## GaFe₄B₄ [Immm], elements: metals
r2SCAN meta-GGA results
formation energy E_f of the most favorable swap defect between two different elements: 1.62 eV

## VAg₃S₄ [P4̄3n]
r2SCAN+rVV10 results
formation energy E_f of the most favorable swap defect between two different elements: 2.56 eV

## AgY₂CsSe₄ [Cmcm], elements: metals
r2SCAN+rVV10 results
formation energy E_f of the most favorable swap defect between two different elements: 1.81 eV

## Mn2AlTe4 [Fd-3m], elements: metals
r2SCAN meta-GGA results
formation energy E_f of the most favorable swap defect between two different elements: 0.19 eV